First-principles data

ordered W0.5Mo0.5O2 [No. 65], temperature: 100 by Boltzmann equation in r2SCAN+U (remark: without scattering by spins) → κl,avg (100 K, phonon BTE, r2SCAN+U) 200.41 W/m·K, minimum over directions of the lattice thermal conductivity κl at 100 K from Boltzmann transport using r2SCAN with a Hubbard U correction 119.27 W/m·K, κ_lat anisotropy ratio (max/min) at 100 K from BTE calculations using r2SCAN with a Hubbard U correction 2.88